Calculated properties

- ZrSiO4 (I41/amd), vacancy of Zr, charge -3, spin 1/2, about Cs symmetry, nucleus: O with 1 Si at 1.63 Å and 2 Zr at 2.13 to 2.32 Å, 2.86 Å from the atom with the most spin, mean of 2 alike: DFT-HSE06 (remark: this charge is never the stable one; the state is in doubt; the sign means little, as η is near 1) ¹⁷O C$_Q$ 2.94 MHz, EFG asymmetry parameter η 0.93
- rutile tin dioxide (P4$_2$/mnm, no. 136), Al dopant on a Sn site (AlSn), charge -1, atom: Sn with 6 O at 2.05 to 2.10 Å, 3.1 Å from the defect: HSE06 ΔSCF on r2SCAN geometries (remark: such values missed their lab check, which had only other elements) Sn 3d binding energy shift with respect to the pristine bulk -0.40 eV
- α-quartz silica (P3$_2$21, no. 154), C–P defect pair (CO–PSi), charge 0, spin 1/2, about C1 symmetry, nucleus: O with 1 P at 1.57 Å and 1 Si at 1.64 Å, 2.65 Å from the atom with the most spin: r2SCAN on HSE06 geometries (remark: in a test radical the isotropic part was over 25% off the all-electron value) ¹⁷O A$_{iso}$ -29.6 MHz, ¹⁷O dipolar hyperfine coupling T (A∥ = a$_{iso}$ + 2T) -6.84 MHz
- amorphous ternary oxide containing gallium and zinc in a mole ratio of 5 to 1, Ga atom (neighbours O at 1.79, 1.84, 1.87 and 1.87 Å; nearest metal Zn at 3.02 Å; 4.48 Å from the defect) at an O vacancy (charge +1; the missing O was bonded to 3 Ga; nearest metals Ga at 1.6 Å, Ga at 2.3 Å, Ga at 2.5 Å, Ga at 2.9 Å and Ga at 3.3 Å): HSE06 on r2SCAN geometries (remark: not checked against measurements; a learned potential made the glass; it may ionize in a larger cell; this method's Ga and In couplings were 30 to 70% too small in two measured radicals; the isotropic part lacks core polarization; this form is never the stable one in HSE06) isotropic hyperfine parameter for ⁶⁹Ga 86.0 MHz, smallest-magnitude principal value of the ⁶⁹Ga hyperfine tensor 83.0 MHz, gallium-69 principal hyperfine parameter A of intermediate magnitude 83.0 MHz, ⁶⁹Ga hyperfine coupling A$_{zz}$ (largest-magnitude principal value) 91.0 MHz